First-principles data

1. RbIF (space group I4/mmm): HSE formation energy per atom -1.9 eV/atom
2. rhombohedral Sb4S3 (space group R-3m): MS-B86bl (remark: doubtful: it includes the strain energy of another functional's geometry) formation energy per atom 0.0 eV/atom
3. PbZrSe3 (space group Amm2): MACE-MPA-0 (machine-learned potential) formation energy per atom -0.8 eV/atom
4. rhombohedral NiCo3Zr2 (space group R-3m): GGA-PBEsol formation energy per atom -0.4 eV/atom
5. CuIrNi2Al4 (space group Pmm2): TPSS (remark: doubtful: it includes the strain energy of another functional's geometry) formation energy per atom -0.6 eV/atom
6. Cs2Cd2AsBi (space group P4mm): HSE formation energy per atom -0.4 eV/atom
7. ScWN3 (space group C2/m): HSE formation energy per atom -0.9 eV/atom
8. CuHgTlTe3 (space group Cm): MACE-MPA-0 (machine-learned potential) formation energy per atom -0.2 eV/atom
9. tetragonal CrBaLi2O4 (space group I-42m): GGA-PBEsol formation energy per atom -2.2 eV/atom
10. rhombohedral HfAl2MgO6 (space group R3): RPA@r2SCAN formation energy per atom -3.4 eV/atom
11. monoclinic Al8Ti3Ta (space group Cm): revTPSS (remark: doubtful: it includes the strain energy of another functional's geometry) formation energy per atom -0.4 eV/atom
12. InAl3N3Sb (space group Cm): r2SCAN+D4+SOC (remark: doubtful: it includes the strain energy of another functional's geometry) formation energy per atom -0.8 eV/atom
13. monoclinic Zn2CdMg3S6 (space group Cm): r²SCAN formation energy per atom -1.3 eV/atom
14. tetragonal Hf2GeSiO8 (space group I-4): WC (remark: doubtful: it includes the strain energy of another functional's geometry) formation energy per atom -2.9 eV/atom
15. orthorhombic GaLiZn2Se4 (space group Amm2): r²SCAN formation energy per atom -0.9 eV/atom
16. triclinic C24H20ClNO2Te2 (space group P-1): rev-vdW-DF2 (remark: doubtful: it includes the strain energy of another functional's geometry) formation energy per atom 0.0 eV/atom